Simulation summary

decomposition of surface-bound CHC to C2* and H* on Ru/Si-terminated CsCl-type RuSi (110) by r2SCAN+rVV10//rev-vdW-DF2 (remark: the same calculation in rev-vdW-DF2 missed its lab check; the surface itself rearranges) -> Ea from the adsorbed reactant 1.71 eV
the reaction MoCp(CO)2* → Mo(CO)2* + (Cp)* on Mo(110) by r2SCAN+rVV10//rev-vdW-DF2 (remark: the same calculation in rev-vdW-DF2 missed its lab check; a much lower path may exist; DFT didn't follow the whole path) -> Ea from the adsorbed reactant 1.82 eV
the reaction cyclo[C(CH2CH)CH(O)CHCHCHCH]* → cyclo[C(CHCH)CH(O)CHCHCHCH]* + H* on Ru(10-11) by RPBE//rev-vdW-DF2 -> Ea from the adsorbed reactant 0.31 eV
CH3CH2OH* → CH3CH2O* + H* on Ir(111) precovered with 11.6 F/nm², supercell area of 1.03 nm² by r2SCAN+rVV10//rev-vdW-DF2 (remark: the same calculation in rev-vdW-DF2 missed its lab check on clean surfaces' barriers) -> Ea from the adsorbed reactant 1.74 eV, activation energy of the reverse reaction from the separately adsorbed products 0.92 eV, ΔETS relative to the clean surface (gas-phase reference for both) -0.58 eV
*RuH2(PF3)3 → *RuH2(PF3)2 + *PF3 on the Al-terminated (100) facet of RuAl by RPBE//rev-vdW-DF2 -> Ea from the adsorbed reactant 0.44 eV
dissociation of adsorbed SiHOCH(CH3)2 into adsorbed CH3CH(CH3)O and SiH on Si-terminated C49 TiSi2(021) (lattice parameters a < c < b) by RPBE//rev-vdW-DF2 (remark: the surface itself rearranges) -> Ea from the adsorbed reactant 0.01 eV
SiHF* dissociation to SiF* + H* on Si-terminated RhSi(011), a MnP-type structure indexed with b < a < c by r2SCAN+rVV10//rev-vdW-DF2 (remark: the same calculation in rev-vdW-DF2 missed its lab check) -> Ea from the adsorbed reactant 0.45 eV
the reaction SiF3CH3* → CH3* + SiF3* on Ni/Si-terminated NiSi(111) by RPBE//rev-vdW-DF2 (remark: the reactant is unbound in this method, so this means little) -> Ea from the adsorbed reactant 1.90 eV
CH2CHCH(ads) → CHCHCH(ads) + H(ads) on Si-terminated TaSi2(10-12) by optB88-vdW//rev-vdW-DF2 (remark: the same calculation in rev-vdW-DF2 missed its lab check) -> Ea from the adsorbed reactant 0.68 eV
reaction W((CH3)3CN)* → W(CH3C(CH2)(CH3)N)* + H* on W(110) by RPBE//rev-vdW-DF2 (remark: a bond is so stretched that an adsorbate may be little more than its pieces; a ligand is bound by another atom than usual; the barrier may be far too high, as the path may not begin at the reactant's lowest pose) -> Ea from the adsorbed reactant 1.32 eV
reaction Rh(cyclo[CCH2CH2CHCHCH2CH2CH])(Cp)* → Rh(Cp)* + cyclo[CCH2CH2CHCHCH2CH2CH]* on Rh(211) by rev-vdW-DF2 (remark: this method missed its lab check; the barrier may be far too high, as the path may not begin at the reactant's lowest pose; only an estimate, as no saddle converged) -> Ea from the adsorbed reactant 1.30 eV
BN* dissociation to B* and N* on the Co/Si-terminated CoSi(100) surface by optB88-vdW//rev-vdW-DF2 (remark: the same calculation in rev-vdW-DF2 missed its lab check; the saddle has no imaginary mode on a rigid slab) -> Ea from the adsorbed reactant 1.79 eV
the reaction AlH2(CH3)* → AlH(CH3)* + H* on Al-terminated Al3Ta(110) by RPBE//rev-vdW-DF2 (remark: the top lies below the separated reactants or products) -> Ea from the adsorbed reactant 0.64 eV, Ea,app (from the gas-phase reactant) -1.06 eV
carbon-depositing step CCC* → C2* + C* on silicon-terminated Mo5Si3(110) by optB88-vdW//rev-vdW-DF2 (remark: the same calculation in rev-vdW-DF2 missed its lab check; the saddle has no imaginary mode on a rigid slab) -> Ea from the adsorbed reactant 1.85 eV
SiCl2F* → SiClF* + Cl* step on the Si-terminated PtSi(011) slab (axes b < a < c) by r2SCAN+rVV10//rev-vdW-DF2 (remark: the same calculation in rev-vdW-DF2 missed its lab check) -> Ea from the adsorbed reactant 0.43 eV
the reaction Ni(Cp)* → Ni* + (Cp)* on Al/Ni-terminated NiAl(110) precovered with 2.4 Ni(Cp) per nm², 1.64 nm² cell by optB88-vdW//rev-vdW-DF2 (remark: the same calculation in rev-vdW-DF2 missed its lab check on clean surfaces' barriers; the barrier may be too high, as the path starts above the reactants' lowest state; the saddle has no imaginary mode on a rigid slab; a lower path may have been missed; DFT didn't follow the whole path) -> Ea from the adsorbed reactant 1.41 eV, activation energy of the reverse reaction from the separately adsorbed products 0.54 eV
the reaction Co(cyclo[C(CHCH3)CHCHCHCH])(EtCp)* → Co(EtCp)* + cyclo[C(CHCH3)CHCHCHCH]* on Co(0001) by RPBE//rev-vdW-DF2 -> Ea from the adsorbed reactant 0.81 eV
reaction Ti(CH3)(Cp)* → Ti(Cp)* + CH3* on Al-terminated Al3Ti(110) by optB88-vdW//rev-vdW-DF2 (remark: the same calculation in rev-vdW-DF2 missed its lab check) -> Ea from the adsorbed reactant 0.27 eV
MoF6* → MoF5* + F* on the Si-terminated (10-11) surface of hexagonal MoSi2 by r2SCAN+rVV10//rev-vdW-DF2 (remark: the same calculation in rev-vdW-DF2 missed its lab check; the surface itself rearranges) -> Ea from the adsorbed reactant 0.73 eV, Ea,app (from the gas-phase reactant) -1.94 eV
reaction Al(Me-amd)(CH3)* → Al(Me-amd)* + CH3* on Al-terminated θ-CuAl2(001), Me-amd: N,N'-dimethylacetamidinate by r2SCAN+rVV10//rev-vdW-DF2 (remark: the same calculation in rev-vdW-DF2 missed its lab check; the barrier may be too low, as DFT didn't follow the whole path) -> Ea from the adsorbed reactant 1.15 eV
Al(CH2CHCH2)(CH3)(ads) → Al(CH2CHCH2)(ads) + CH3(ads) on mixed-terminated (Al/Ir) IrAl(110) by RPBE//rev-vdW-DF2 (remark: the saddle has no imaginary mode on a rigid slab) -> Ea from the adsorbed reactant 1.08 eV
breakdown of CH2CH already adsorbed on platinum (111) into CH2* and CH* by rev-vdW-DF2 (remark: this method missed its lab check) -> Ea from the adsorbed reactant 1.52 eV
Ta(CH3)3* → Ta(CH3)2* + CH3* on the N-terminated ε-TaN(10-11) surface by rev-vdW-DF2 (remark: this method missed its lab check) -> Ea from the adsorbed reactant 0.21 eV
reaction ScCp2* → Sc(Cp)* + (Cp)* on Al/Sc-terminated Al3Sc(111) by rev-vdW-DF2 (remark: this method missed its lab check) -> Ea from the adsorbed reactant 0.57 eV
surface reaction CH3CH2C(a) → CH3CHC(a) + H(a) on the Si termination of TiSi(210) (unit cell axes b < c < a) by rev-vdW-DF2 (remark: this method missed its lab check) -> Ea from the adsorbed reactant 0.56 eV
(CH3)3CNH2(ads) → (CH3)3CNH(ads) + H(ads) on Si-terminated Mo3Si(110) by r2SCAN+rVV10//rev-vdW-DF2 (remark: the same calculation in rev-vdW-DF2 missed its lab check) -> Ea from the adsorbed reactant 1.35 eV, Ea,app (from the gas-phase reactant) 0.03 eV
WOI(ads) → WO(ads) + I(ads) on Si-terminated tetragonal WSi2(112) by optB88-vdW//rev-vdW-DF2 (remark: the same calculation in rev-vdW-DF2 missed its lab check; the surface itself rearranges) -> Ea from the adsorbed reactant 0.58 eV
HCO(ads) → CH(ads) + O(ads) on the Ni(111) surface by optB88-vdW//rev-vdW-DF2 (remark: the same calculation in rev-vdW-DF2 missed its lab check) -> Ea from the adsorbed reactant 0.98 eV
elementary step *CH3C → *CH2C + *H over Sc/Si-terminated ScSi(010) (lattice parameters ordered c < a < b) by r2SCAN+rVV10//rev-vdW-DF2 (remark: the same calculation in rev-vdW-DF2 missed its lab check) -> Ea from the adsorbed reactant 0.92 eV
dissociation of Ti(N(CH3)2)Cl2* into TiCl2* and N(CH3)2* on N/Ti-terminated TiN(100) by RPBE//rev-vdW-DF2 -> Ea from the adsorbed reactant 1.58 eV
the reaction HCO* → CH* + O* on Al-terminated γ-TiAl(110) by RPBE//rev-vdW-DF2 -> Ea from the adsorbed reactant 0.26 eV
reaction SiC* → C* + Si* on Si-terminated NiSi2(111) by rev-vdW-DF2 (remark: this method missed its lab check; the surface itself rearranges) -> Ea from the adsorbed reactant 0.91 eV